DFT results

| Crystal | Symmetry | System | Theory | Remark | Result |
|---|---|---|---|---|---|
| ligand-exchange pathway from GaF3 + SiH(CH3)3 to GaHF2 + SiF(CH3)3 in the gas phase | - | - | transition-state theory with Eckart tunneling on PBE0-D3(BJ)//ωB97X-D3(BJ) | not checked against measurements; overstated, as the saddle lies below the reactants | log10 of the rate constant in cm³ molecule⁻¹ s⁻¹ (100 °C, high-pressure limit) -11.8; log10 of the rate constant in cm³ molecule⁻¹ s⁻¹ (200 °C, high-pressure limit) -12.3; log10 of the rate constant in cm³ molecule⁻¹ s⁻¹ (300 °C, high-pressure limit) -12.7; log10 of the rate constant in cm³ molecule⁻¹ s⁻¹ (400 °C, high-pressure limit) -12.9 |
| β-Si3N4(10-10) terminated with 4.5 NH2 and 4.5 NH per nm², at an adsorbed HF coverage of 6.0 per nm² | - | 1.32 nm² slab cell | r2SCAN+rVV10 | from a provisional projection | mean F-Si ICOHP (added F bonded to 1 Si) -8.36 eV; mean F-Si bond order ICOBI (added F bonded to 1 Si) 0.61 |
| the aqueous cleavage of the Si-O bond of Si(NH2)(OH)2-OSiH3 (a cluster model of silicon oxynitride) by water (helped by H3PO4) | - | 3 further explicit waters, etchant at 1 mol/L, associative path | PBE0-D3(BJ)/SMD//B3LYP-D4 | this method missed its lab check; probably overstates the barrier, as another protonated group would leave first; rough, as its top isn't a saddle | Gibbs energy barrier at 25 °C (largest rise from the reactants or any minimum reached first, even off the path) 54.2 kJ/mol; log10 of the Eyring rate per bond in s⁻¹ (25 °C, 1 mol/L of etchant) 3.3 |
| an adlayer of CH3 on Al-terminated Ni2Al3(10-11) | - | 1.21 nm² cell | rev-vdW-DF2 | not checked against measurements | mean adsorption energy per adsorbate (negative if bound) (0.8 per nm²) -2.63 eV; mean adsorption energy per adsorbate (negative if bound) (4.1 per nm²) -2.56 eV; mean adsorption energy per adsorbate (negative if bound) (5.8 per nm²) -2.45 eV; mean adsorption energy per adsorbate (negative if bound) (8.3 per nm²) -2.33 eV; mean adsorption energy per adsorbate (negative if bound) (9.1 per nm²) -2.16 eV; mean adsorption energy per adsorbate (negative if bound) (9.9 per nm²) -2.03 eV |
| first intermediate in the aqueous cleavage of the Si-Ge bond of SiH2-Ge on an edge of a ten-atom cage cut from silicon and capped with H, as on a (100) face, with Si elsewhere (a cluster model of SiGe) by F⁻ | - | 3 further explicit waters, etchant at 1 mol/L, associative path; at this point: adduct | ωB97M-V/SMD//B3LYP-D4 | - | Si-Ge Wiberg bond order (bond to the leaving group) 0.73; intrinsic atomic orbital charge on the central Si 0.59 e; intrinsic atomic orbital charge on the leaving Ge -0.23 e; Si-F Wiberg bond order (new bond) 0.29 |
| amorphous ternary oxide containing indium and zinc in a mole ratio of 1 to 1 | - | O atom (neighbours Zn at 1.91 Å (which has 4 O), Zn at 1.99 Å (4 O), In at 2.09 Å (5 O), Zn at 2.13 Å (6 O); 3.18 Å from the defect) at an O vacancy holding one H (charge +1; as H on metal; the missing O was bonded to 1 In and 3 Zn; nearest metals Zn at 2.0 Å, In at 2.2 Å, Zn at 2.3 Å, In at 3.0 Å and Zn at 3.1 Å) | HSE06 ΔSCF on r2SCAN geometries | not checked against measurements; a learned potential made the glass; includes a lasting rearrangement of the glass; without the cell's charged background, about 0.2 eV higher per unit of positive charge | core-level O 1s binding-energy shift (relative to its element's mean in the defect-free film) 0.08 eV |
| gas-phase dissociation WO2(NEt2)2 → WO2(NEt2) + NEt2 | - | - | PBE0-D3(BJ)//ωB97X-D3(BJ) | not checked against measurements | bond dissociation energy at 0 K 3.80 eV |
| Rh | #225 | triangular Rh island of 15 atoms on the (111) surface, enclosed by square-microfacet (A) steps, one atom high on bulk lattice sites, without reconstruction, 6×6 slab supercell | PBEsol | - | lowering of its energy by relaxation 0.70 eV; mean bond length within the island 2.613 Å; mean height above the clean terrace 2.10 Å |
| Co | #194 | self-supporting film (orientation (0001), thickness 1.19 nm), 6-atomic-layer slab, ordered O adsorption on the top side at a coverage of 9.6 × 10¹⁴ atoms/cm² | r2SCAN on rescaled PBEsol geometries | - | density of states at the Fermi level (per atom of the conductor) 0.514 states/(eV atom) |
| TiSi2 | #63 | nickel diffusion via vacancies, replacing silicon, paired with a silicon vacancy, with a < c < b | r2SCAN | - | Bader charge of Ni (at the transition state) -0.29 e; magnetic moment of Ni (at the transition state) 0 μB; relaxation volume (at the transition state) -6.4 Å³; shortest Ni-Si distance (at the transition state) 2.46 Å; shortest Ni-Ti distance (at the transition state) 2.55 Å |
| 2H-MoSe2 | - | lithium on the molybdenum site (LiMo) | r2SCAN+rVV10 with HSE06 band edges | - | zero phonon line (hole capture at charge -2) 0.87 eV; relaxation energy (hole capture at charge -2) 0.03 eV; emission width at 300 K (hole capture at charge -2) 0.09 eV |
| hexagonal La2O3 | - | complex of aluminum on the lanthanum site and silicon on the lanthanum site (AlLa–SiLa), net charge -1 e | r2SCAN | - | Bader charge of O (one atom 1.5 Å from the defect's centre) -1.53 e; Bader charge of O (one atom 2.5 Å from the defect's centre, the lower in value of 2 sorts there) -1.55 e; Bader charge of O (one atom 2.5 Å from the defect's centre, the higher in value of 2 sorts there) -1.36 e; Bader charge of O (one atom 2.9 Å from the defect's centre) -1.52 e; Bader charge of O (one atom 3.3 Å from the defect's centre) -1.49 e; Bader charge of O (one atom 3.4 Å from the defect's centre) -1.56 e |